formula & space group & case & method & remark & result \\
\hline
Zr$_{2}$RuGe$_{2}$ & #127 & (100)-oriented surface, slab thickness = 6.4 Å & HSE06 & doubtful: it includes the strain energy of another functional's geometry & surface energy 2.14 J/m^2 \\
Mg$_{2}$Pd$_{4}$In$_{3}$ & #164 & (11$\bar{2}$0)-oriented surface, slab thickness = 6.8 Å & PBEsol & - & N(E) within ~0.2 eV of E$_{F}$ 0.406 states/eV per atom \\
In3TiSn2O6 & C2/m & - & HSE06 & - & computed band gap 0.00 eV \\
Ba$_{2}$AuCu & #225 & (110)-oriented surface, slab thickness = 8.2 Å & HSE06 & doubtful: it includes the strain energy of another functional's geometry & surface energy 0.43 J/m^2 \\
LiSn$_{7}$Se$_{8}$ & #139 & distant pair & TM & doubtful: it includes the strain energy of another functional's geometry & defect pairing energy (negative when pairing is favourable) 0.192 eV \\
Y6P2Sb3As & Cm & - & PET-OMAD-S (machine-learned potential) & - & G$_{H}$ 43.63 GPa; VRH-averaged elastic modulus E 109.1 GPa; highest zone-center phonon frequency of the computed cell 274.0 cm^-1; ΔE$_{mix}$ vs. P$\bar{3}$m1 Y$_{3}$PSb$_{2}$ and P$\bar{3}$m1 Y$_{3}$PAs$_{2}$ 8.512 meV/atom; Poisson's ratio from the Hill-averaged bulk and shear moduli 0.250; v$_{L}$ (polycrystal) 4.818 km/s \\
Ca4AlSn3 & I4/mcm & (101) surface, 8.0 Å film & r²SCAN & - & average nearest-neighbor distance ⟨d$_{NN}$⟩ 2.970 Å; distance between the top and bottom atomic planes of the slab 6.902 Å; minimum atomic pair distance r$_{min}$ 2.622 Å \\
Zr$_{3}$FeN & #63 & point defect Al$_{\mathrm{Fe}}$, 1 out of 6 & GAM & doubtful: it includes the strain energy of another functional's geometry & energy of substitution -1.41 eV \\
YHfCu$_{4}$ & #123 & (101)-oriented surface, slab thickness = 9.3 Å & HSE06 & - & workfunction 4.20 eV \\
Ge$_{2}$Si$_{3}$C$_{3}$ & #6 & point defect Al$_{\mathrm{C}}$ (site 1 of 3), 1 out of 12 & PBEsol+D3(BJ) & doubtful: it includes the strain energy of another functional's geometry & energy of substitution 1.78 eV \\
RuCu$_{2}$Al$_{6}$ & #164 & (10$\bar{1}$1)-oriented surface, slab thickness = 9.9 Å & vdW-DF3-opt2 & doubtful: it includes the strain energy of another functional's geometry & surface energy 1.68 J/m^2 \\
SrAg$_{2}$GeS$_{4}$ & #23 & (001)-oriented surface, slab thickness = 7.6 Å & r2SCAN+SOC & - & ionization potential 5.61 eV \\
BaZn$_{2}$InSn & - & (100)-oriented film, ~9 Å thick, indexed on the ordered crystal's axes, outermost In replaced by Ag & HSE06 & - & N(E) within ~0.2 eV of E$_{F}$ 0.348 states/eV per atom \\
Zr$_{2}$TiSiO$_{8}$ & #35 & neutral point defect V$_{\mathrm{Zr}}$ (site 2 of 2), simulation box of 48 atoms & r²SCAN & doubtful: two programs disagree under PBEsol & M$_{tot}$ per cell 2 Bohr magnetons \\
Hf$_{4}$PtS$_{10}$ & #12 & - & vdW-DF-C09 & doubtful: it includes the strain energy of another functional's geometry & E$_{form}$ -1.53 eV/atom \\
Rb2KMnF6 & I4/m & - & DD-RSH-CAM & - & computed largest gap near E$_{F}$ 9.614 eV; computed gap between the highest occupied and lowest unoccupied levels 9.614 eV; max. atomic spin moment m$_{s}$ 3.848 Bohr magnetons \\
In$_{2}$Ga$_{2}$Se$_{3}$Te & #8 & neutral point defect Se$_{\mathrm{Te}}$, 48-site supercell, all Δμ = 0 relative to the elemental phases & rVV10 & - & formation enthalpy -0.43 eV \\
InSn$_{3}$ & #139 & point defect Ge$_{\mathrm{In}}$, 1 out of 8 & HSE06 & - & energy of substitution 0.53 eV \\
Sr$_{2}$AlGeAs & #11 & - & PBEsol & - & volume per atom 28.7 Å^3/atom \\
Ti$_{4}$Ta$_{4}$W$_{3}$ & #12 & - & optPBE-vdW & doubtful: it includes the strain energy of another functional's geometry & E$_{form}$ -0.02 eV/atom \\
G-phase MnAl$_{12}$ & - & point defect Si$_{\mathrm{Mn}}$, 1 out of 4 & PBEsol & - & N(E) within ~0.4 eV of E$_{F}$ 0.399 states/eV per atom \\
HfFePtAl & F-43m & (110) surface, 4.4 Å film & r²SCAN & - & workfunction 4.29 eV \\
SnGe$_{12}$Si$_{3}$ & #156 & neutral point defect V$_{\mathrm{Si}}$ (site 3 of 3), simulation box of 64 atoms & r²SCAN & - & mean outward displacement of first-shell atoms from the defect site -0.534 Å; maximum host-atom displacement Δr$_{max}$ 1.937 Å \\
Pt$_{2}$AuCu & #194 & (11$\bar{2}$0)-oriented surface, slab thickness = 4.1 Å & r²SCAN & doubtful & N(E) within ~0.2 eV of E$_{F}$ 1.069 states/eV per atom \\